DFT results

Crystal, Space group, System, Method, Cr nearest-neighbour distance at the dislocation core (q = 0) [Å], "q_Löwdin(Cr) at the dislocation core, defect charge q = 0 [e]", Hirshfeld magnetic moment of Cr at the dislocation core in charge state 0 [Bohr magnetons], "Distance of the lowest-energy site from the dislocation core centre, charge state 0 [Å]", "Excess Voronoi volume, in the undecorated dislocation core, of the lowest-energy site for defect charge 0 [%]"
SiC, P63mc, "substitutional Cr on the Si site at the Si-core 30° Shockley partial in the basal plane, 4H polytype, Burgers vector 1/3⟨1-100⟩, line along ⟨11-20⟩, glide plane (0001), core structure: glide set, with its core atoms paired along the line, one defect per 12.3 Å of line", r²SCAN, 1.95, 1.09, 1.97, 2.5, -3.1